Computed values

formula; space group; case; method; result
Li1 N2 O2 V3; P63/mmc; -; hybrid DFT (HSE06); calculated E_gap 0.0 eV
BaPr2MnS5; I4/mcm; -; DFT (r2SCAN); "current spin polarization along the optimal direction 0.0 %; largest altermagnetic band splitting 0.00 eV; average altermagnetic (AM) splitting of opposite-spin bands 0.000 eV"
LaO; R-3m; -; DFT-PBE; magnetic moment per atom 0.0 μB/atom
ScVBO4; Pnma; -; a learned potential, on a structure that the potential relaxed and DFT didn't; "V_MLIP (MLIP-relaxed geometry, not DFT-relaxed) 9.80 Å3/atom; energy of formation ΔE_f from a machine-learned interatomic potential at the geometry optimized with that potential rather than DFT -3.056 eV atom⁻¹; ML-potential decomposition energy (negative if stable, structure relaxed by the potential and not by DFT) 10 meV per atom"
Cs2CdGeTe4; I-42m; -; DFT (r2SCAN); "elastic shear modulus 8 GPa; Young's modulus E 21 GPa"
NaLi3Cl4; R-3m; -; HSEsol; magnetic moment per atom 0.0 μB/atom
cubic perovskite RbUO3; -; -; DFT (r2SCAN); "elastic shear modulus 75 GPa; Young's modulus E 193 GPa"
As1 La2 Te1; R-3m; -; DFT (r2SCAN); "elastic shear modulus 35 GPa; Young's modulus E 90 GPa"
Ge4 Ir4 K1 Sr1; P4/mmm; no spin; DFT (r2SCAN); "calculated density 9.95 g/cc; cohesive energy (E_coh) 5.21 eV atom⁻¹; electronic DOS g(E_F) 0.25 per eV per atom"
Hf1 Lu2 Mg1 O6; R3; -; DFT (r2SCAN); formation energy from the elements -3.6 eV atom⁻¹
Br9 P2 Rb3; P-3m1; -; r2SCAN+rVV10; "calculated density 3.99 g/cc; energy relative to competing phases -12 meV per atom; cohesive energy (E_coh) 2.73 eV atom⁻¹"
Br5 F1 Fe2; C2/c; -; r2SCAN+U+rVV10; magnetic moment per atom 0.0 μB/atom